DFT results

HSE06 ΔSCF on r2SCAN geometries run on amorphous InGaZnO4 (cooled at 3 K/ps), O atom (neighbours Ga at 1.83 Å (which has 5 O), Zn at 2.03 Å (4 O), In at 2.14 Å (6 O), In at 2.25 Å (5 O); 3.19 Å from the defect) at an O vacancy (charge 0; the missing O was bonded to 2 In and 1 Ga; nearest metals Ga at 1.6 Å, In at 1.8 Å, In at 2.4 Å, Ga at 3.3 Å and Zn at 3.4 Å) (remark: not checked against measurements; a learned potential made the glass) finished: core-level O 1s binding-energy shift (relative to its element's mean in the defect-free film) = -0.02 eV